Computed values

Compound; Functional; Adsorption energy of O by RPBE [eV]; Adsorption energy of C by RPBE [eV]; Adsorption energy of C less that of O by RPBE [eV]
Cr3Si-type Mo₃Si; RPBE; -1.31; 1.71; 3.02